Calculated properties

The reaction [C2H3O2]* + Zr(NMe2)4 → NMe2* + [C2H3O2]Zr(NMe2)3 (Zr(NMe2)4 = tetrakis(dimethylamido)zirconium) at a full inhibitor layer of acetic acid (bound by AcOH + OH* → C2H3O2* + H2O; 3.4 per nm²) on amorphous SiO2 surface with an OH density of 4.1 nm⁻² (1.45 nm² cell, gas at 10 Pa) was studied in transition-state theory on ωB97M-V//r2SCAN+rVV10 (remark: not checked against measurements; from a constrained structure, not a true saddle; one patch of a glass that a learned potential made; the slab has a lower form; with estimated vibrations), where its log10 of the net turnover frequency in s⁻¹ at 150 °C, neglecting competing reactions equals 4.2, its log10 of the net turnover frequency in s⁻¹ at 250 °C, neglecting competing reactions equals 3.5 and its log10 of the net turnover frequency in s⁻¹ at 350 °C, neglecting competing reactions equals 2.2.
The reaction N-H* + Ti(NMe2)4 → N-Ti(NMe2)3* + HNMe2 (Ti(NMe2)4 = tetrakis(dimethylamido)titanium) at a full inhibitor layer of acetic acid (bound by AcOH + NH2* → C2H3O2* + NH3; 4.3 per nm²), less one molecule per cell, on non-crystalline Si3N4 with 4.3 surface NH2 and 4.3 surface NH per square nanometer (1.16 nm² cell, gas at 10 Pa) was studied in transition-state theory on optB88-vdW//r2SCAN+rVV10 (remark: not checked against measurements; from a constrained structure, not a true saddle; its edge-sharing tetrahedra may be unusually reactive; one patch of a glass that a learned potential made; the slab has a lower form; with estimated vibrations), where its log10 of the net turnover frequency in s⁻¹ at 150 °C, neglecting competing reactions equals -2.2, its log10 of the net turnover frequency in s⁻¹ at 250 °C, neglecting competing reactions equals -2.6 and its log10 of the net turnover frequency in s⁻¹ at 350 °C, neglecting competing reactions equals -2.8.
The reaction Hf(NMe2)4 → Hf(NMe2)3* + NMe2* (Hf(NMe2)4 = tetrakis(dimethylamido)hafnium) at a full inhibitor layer of butylamine (bound by BuNH2 → C4H10N* + ½ H2; 2.5 per nm²) on bare ruthenium(0001) (1.57 nm² cell, gas at 10 Pa) was studied in transition-state theory on rev-vdW-DF2//r2SCAN+rVV10 (remark: not checked against measurements; from a constrained structure, not a true saddle; the final products' energy is unknown; the inhibitors move aside, over an unknown barrier; with estimated vibrations), where its log10 of the net turnover frequency in s⁻¹ at 150 °C, neglecting competing reactions equals -29.6, its log10 of the net turnover frequency in s⁻¹ at 250 °C, neglecting competing reactions equals -25.2 and its log10 of the net turnover frequency in s⁻¹ at 350 °C, neglecting competing reactions equals -22.2.
Within transition-state theory on optB88-vdW//r2SCAN+rVV10, the reaction O-H* + HfCp(OMe)3 → O-Hf(C5H5)(OMe)2* + MeOH (HfCp(OMe)3 = (cyclopentadienyl)trimethoxohafnium) on amorphous HfO2 surface with an OH density of 6.7 nm⁻² (1.19 nm² cell, gas at 10 Pa) (remark: r2SCAN+rVV10 missed its lab check on sticking probabilities; includes a surface proton's move; one patch of a glass that a learned potential made) is found to have a log10 of the net turnover frequency in s⁻¹ at 150 °C, neglecting competing reactions of 3.6, a log10 of the net turnover frequency in s⁻¹ at 250 °C, neglecting competing reactions of 4.1, a log10 of the net turnover frequency in s⁻¹ at 350 °C, neglecting competing reactions of 4.1 and a log10 of the net turnover frequency in s⁻¹ at 450 °C, neglecting competing reactions of 4.0.